Calculated properties

Hf2N2Se (P6_3/mmc, #194), +1.5% equibiaxial strain in (0001) by PBEsol => energy relative to the unstrained cell 7.070 meV/atom, mean in-plane stress, positive in tension 5.027 GPa
magnesium telluride MgTe (R3m, #160), +0.5% equibiaxial strain in (0001) by r2SCAN => energy relative to the unstrained cell 0.354 meV/atom, mean in-plane stress, positive in tension 0.333 GPa
TeS2 (R-3m), -3% biaxial strain in the (0001) plane by PET-OMAD-S+D3(BJ) (machine-learned potential) (remark: doubtful: it relaxed to a cell whose proportions differ from the given one's by over 8%) => energy relative to the unstrained cell 11.42 meV/atom, mean in-plane stress, positive in tension -2.805 GPa
SrZrO3 (Pnma), +2.25% shear strain between [010] and [100] by r2SCAN+D3(BJ) => energy relative to the unstrained cell 2.069 meV/atom, shear stress 2.140 GPa
iron tantalum fluoride FeTaF6 (Fm-3m, #225), uniaxially strained by +2% along [001] by CHGNet 0.3.0 (machine-learned potential) => energy relative to the unstrained cell 1.857 meV/atom, uniaxial stress, positive in tension 1.855 GPa
S3SeSn2 (R-3m, #166), +1.2% equibiaxial strain in (0001) by r2SCAN => energy relative to the unstrained cell 2.069 meV/atom, mean in-plane stress, positive in tension 1.101 GPa
Cd3HgSb4As4 (R3m), +4.5% biaxial strain in the (0001) plane by CHGNet 0.3.0 (machine-learned potential) (remark: doubtful: it relaxed to a cell whose proportions differ from the given one's by over 8%) => energy relative to the unstrained cell 4.500 meV/atom, mean in-plane stress, positive in tension 0.593 GPa
Ba4OP2 (Cmce, #64), +0.5% equibiaxial strain in (001) by r2SCAN => energy relative to the unstrained cell 0.291 meV/atom, mean in-plane stress, positive in tension 0.295 GPa